Simulation summary

At the r2SCAN level, the yttrium copper zinc arsenide YCuZnAs2 (space group P3m1, #156) (at a temperature of 300 K) shows a lattice thermal conductivity along the a axis of 4.1 W/(m K), a lattice thermal conductivity along [010] of 4.1 W/(m K) and a κph ∥ c of 1.5 W/(m K).
According to r2SCAN, LiKSi2O5 (space group P21, #4) (at a temperature of 300 K) has a κph of 2.5 W/(m K), a monoisotopic lattice thermal conductivity of 2.5 W/(m K), a lattice thermal conductivity at a crystallite size of 100 nm of 2.2 W/(m K), a lattice contribution to the thermal diffusivity of 1.2 mm²/s, a CV/V of 2.10 MJ/(m³ K) and a heat-capacity-weighted anharmonic linewidth (% of frequency) of 2.7.